{"compound": "Ag3K2CsAs2", "space_group": "R-3m, No. 166", "method": "GLLB-SC", "calculated GLLB-SC band gap [eV]": 2.477}
{"compound": "Sb4SiS8", "space_group": "F-43m", "method": "GLLB-SC", "calculated GLLB-SC band gap [eV]": 1.96}